Simulation summary

formula  symmetry  system  functional  remark  result
a-InGaZnO4 model prepared by cooling at 270 K/ps  -  O atom (bonded to 1 In, 2 Ga and 1 Zn; to 1 In and 2 Ga without the defect; 3.92 Å from the defect) at an O vacancy holding one H (charge +1; as H on metal; the missing O was bonded to 1 In and 3 Zn; nearest metals Zn at 1.9 Å, Zn at 1.9 Å, Zn at 2.3 Å, In at 2.4 Å and Ga at 3.6 Å)  HSE06 on r2SCAN geometries  such values missed their lab check; a learned potential made the glass  ¹⁷O quadrupole coupling constant (C_Q) 3.07 MHz
gaseous HfF2  -  name: hafnium difluoride  B2GP-PLYP-D3(BJ)//ωB97X-D3(BJ)  not checked against measurements; the spin-orbit correction may lower a closed shell slightly too much  first vertical ionization energy 7.94 eV; adiabatic IE 7.68 eV; EA_v 0.68 eV; EA_adiab 0.83 eV
gaseous AsHEt  -  name: ethylhydridoarsenic  CCSD(T)//ωB97X-D3(BJ)  -  adiabatic IE 7.97 eV
bare Ru(0001)  -  reaction HfCp2Me2 → Hf(C5H5)Me2* + C5H5* (HfCp2Me2 = bis(cyclopentadienyl)dimethylhafnium), 1.01 nm² cell  RPBE//r2SCAN+rVV10  not checked against measurements  reaction energy to the adsorbed products, relative to the separated reactants -0.38 eV
an isolated pair of neutral Br and W atoms  -  lowest electronic state found, relative to the separate atoms  scalar-relativistic MP2  not checked against measurements; lacks spin-orbit coupling, which matters here  interatomic potential energy U(r) at r = 1.1 Å 131.7 eV; interatomic potential energy U(r) at r = 1.2 Å 85.33 eV; interatomic potential energy U(r) at r = 1.3 Å 54.15 eV; interatomic potential energy U(r) at r = 1.4 Å 34.03 eV; interatomic potential energy U(r) at r = 1.5 Å 20.91 eV; interatomic potential energy U(r) at r = 1.6 Å 12.11 eV
the reactant complex of the gas-phase silylation CuCl + SiH2Cl2 → Cu(SiHCl2) + HCl  -  singlet  r2SCAN-D4//ωB97X-D3(BJ)  not checked against measurements  enthalpy relative to the separated reactants at 298 K -107.9 kJ mol⁻¹
reaction Mo((CH3)3CN)2(N(CH3)2)(NH2)* → Mo((CH3)3CN)2(NH2)* + N(CH3)2* on Mo/N-terminated β-Mo2N(001)  -  -  r2SCAN+rVV10//rev-vdW-DF2  this method puts whole depositions too far uphill; the program warned about an electronic state  ΔrE for separately adsorbed species 0.72 eV
a Si dangling bond (backed by two Si and one Ge) near the interface of nitrided SiO2 on Si0.75Ge0.25(110) strained to Si  -  0.7 Å into the Si0.75Ge0.25 from interface 1  HISS  one site in one model; the same calculation in HSE06 failed its lab check on Si and SiC  thermodynamic charge transition level ε(0/-1) referenced to the Si0.75Ge0.25 valence band maximum 1.01 eV
SiO2(0001) (α-quartz, initially bare, Si-O-Si terminated) after O → 2 Cl substitution at 1.4 sites/nm²  -  reaction O(surface) + 2 HCl(g) → 2 Cl(surface) + H2O(g), 1.44 nm² cell  RPA@PBEsol//r2SCAN+rVV10  not checked against measurements; a rebuilt layer, which a real surface needn't reach  mean energy of reaction for building up this coverage from zero 0.41 eV
an O vacancy with added 2 H near the interface of amorphous SiO2 on amorphous InGaZnO4 (model 2)  -  3.2 Å into the amorphous InGaZnO4 from interface 1  r2SCAN meta-GGA  one site in one model; shallow levels aren't counted; the passivant doesn't stay bonded at the defect; the defect moves or rebonds away from this site; its depth differs with its charge  q for E_VBM ≤ EF ≤ E_CBM in a-InGaZnO4 4 e
Mo substituting for Si at the asymmetric 60° grain boundary (-9 3 4)/(-5 -1 20) in C11b MoSi2  -  lowest arrangement found, 1.66 antisite atoms per nm²  DFT (PBEsol)  not checked against measurements; a lower structure may exist  avg. segregation energy per anti-site atom (ref. substitutional site in bulk MoSi2, negative = attractive) -3.64 eV
gas-phase reaction SnCl4(NCMe) → SnCl4 + MeCN  -  NCMe: acetonitrile  ωB97M(2)//PBE0-D3(BJ)  not checked against measurements  bond dissociation enthalpy at 298 K 24.9 kJ mol⁻¹
monoclinic HfZrO4 (hafnium zirconium oxide)  Pc  yttrium substituting for zirconium neighboring the oxygen vacancy, polar orthorhombic phase, Hf and Zr in alternate (001) planes, charge +1, on the O site with 2 Zr at 2.04 to 2.16 Å and 1 Hf at 2.13 Å, atom: Hf with 6 O at 2.02 to 2.16 Å, 2.4 Å from the defect  PBEsol ΔSCF on r2SCAN geometries  such values missed their lab check, which had only other elements; the frozen core may make Hf's shifts 10 to 20% too large  Hf 4f core-level shift relative to the perfect crystal 0.22 eV
gas-phase reaction VCl3I → VCl3 + I  -  -  CCSD(T)//PBE0-D3(BJ)  the program warned about an electronic state  bond dissociation enthalpy at 298 K 184.7 kJ mol⁻¹
gas-phase reaction NiCl2(NMe3) → NiCl2 + NMe3  -  -  PBE0-D3(BJ)  -  interatomic distance from nickel to the nitrogen atom of the leaving ligand in the reactant 2.042 Å; total Wiberg-Mayer bond index to the leaving ligand 0.32; relaxed bond force constant k_relaxed for the bond that dissociates 121 N/m; q_Bader(leaving ligand) in the reactant 0.18 e; electronic dissociation energy to frozen fragments 166 kJ mol⁻¹
AlH3Cl* dissociation to AlH2Cl* + H* on the RhAl(110) surface exposing both Al and Rh  -  -  harmonic transition-state theory on rev-vdW-DF2  this method missed its lab check on barriers  log10 k_fwd (s⁻¹) at 200 °C 12.8; log10 k_fwd (s⁻¹) at 300 °C 12.8; log10 k_fwd (s⁻¹) at 400 °C 12.9; log10 of the reverse rate constant in s⁻¹ at 300 °C, per site at unit coverages 7.7
V_Hf in free-standing monolayer 1T-HfS2  -  -  HSE06 hybrid DFT  depends on the cell's size; not checked against measurements  formation enthalpy of the neutral defect relative to hcp Hf 7.78 eV; neutral-state formation energy at the Hf-rich chemical potential limit 7.78 eV; neutral-state formation energy at the S-rich chemical potential limit 2.46 eV
a-Sc2O3  -  reaction Sc-O + H2O → Sc-OH + H-O of one molecule with one Sc-O bond, lowest found in a search over such bonds  r2SCAN on r2SCAN+rVV10 geometries  the same calculation in r2SCAN+rVV10 missed its lab check on reaction energies; a learned potential made the glass; the search is unsure in glasses with a metal; the attacked bond doesn't fully break  product-state energy with the free molecule plus empty glass as the zero of energy (negative = more stable) -0.69 eV
O vacancy in an Mo(110)/monoclinic HfO2(010)/Mo(110) stack  -  6.2 Å from the electrode's outer plane at interface 1, in the monoclinic HfO2, at a site bonded to 3 Hf, 9.4×10¹³ per cm²  r2SCAN meta-GGA  one site in one model; only metastable here; another charge is nearly as low  charge state at the electrode Fermi level 1 e; change in the electrode's Bader electron count caused by the defect 0.22; shortest Hf-Hf distance across the vacancy 3.52 Å
beta-N4Si3  -  interstitial gold, charge 0, spin 1/2, about C3h symmetry, nucleus: N with 3 Si at 1.75 to 1.77 Å, 2.54 Å from the atom with the most spin, mean of 3 alike  DD-PBE0 on HSE06 geometries  -  a_iso(¹⁴N) 11.8 MHz; nitrogen-14 anisotropic hyperfine parameter (A∥ − a)/2 4.49 MHz; CQ(¹⁴N) -1.83 MHz; Voronoi spin population of the atom 0.084 electrons
B substituting for Si at the (110) twin boundary in MnP-type NiSi  -  one solute atom per 0.68 nm²  r2SCAN meta-GGA  not checked against measurements; the fracture surfaces are metastable  free-surface minus interface segregation energy per solute atom (Rice-Wang, negative = embrittling), with the solute at its as-cleaved surface site -0.26 eV; Δ(2γ_int), solute left at its as-cleaved site -0.06 J m⁻²; surface segregation energy from a substitutional site in bulk NiSi, solute left at its as-cleaved site (negative if bound) -0.65 eV
gas-phase dissociative ionization e⁻ + ZnEtCl → ZnCl⁺ + C2H5 + 2 e⁻  -  -  B2GP-PLYP-D3(BJ)//ωB97X-D3(BJ)  not checked against measurements  thermochemical threshold at 0 K 11.81 eV
gaseous Al(SH)  -  name: (sulfanyl)aluminium  B2GP-PLYP-D3(BJ)//ωB97X-D3(BJ)  not checked against measurements  first vertical ionization energy 8.49 eV; adiabatic IE 8.46 eV; EA_v 0.16 eV
oxygen adatom on chlorine-precovered molybdenum (110) (5.3 × 10¹⁴ Cl atoms/cm²)  -  1.12 nm² cell  rev-vdW-DF2  -  shortest interfacial O–Mo bond, adsorbate O to surface Mo 2.00 Å